When As on N's site next to Mn on Ga's site in wurtzite GaN in P63mc (charge 0, spin 2, about C3v symmetry, nucleus: Ga with 4 N at 1.92 to 1.96 Å, 3.26 Å from the atom with the most spin, mean of 6 alike) is calculated with r2SCAN on HSE06 geometries (remark: the isotropic part lacks core polarization; in a test radical the isotropic part was over 25% off the all-electron value), the ⁶⁹Ga isotropic hyperfine coupling is 20.5 MHz and the ⁶⁹Ga anisotropic hyperfine parameter b (A∥ = a + 2b) is 1.08 MHz.